[r2SCAN] Cr4AlGeC2 (P-6m2): log moment slope with log volume = 2.07, hydrostatic bulk modulus = 161 GPa
[r²SCAN+U] FeTi3V2(PO4)6 (R3): log moment slope with log volume = 0.06, hydrostatic bulk modulus = 132 GPa
[r2SCAN] Y2Fe3 (Cmce): log moment slope with log volume = 0.92, hydrostatic bulk modulus = 73.8 GPa
[r2SCAN] CuRuTeO6 (C2/c): log moment slope with log volume = 0.03, hydrostatic bulk modulus = 98.6 GPa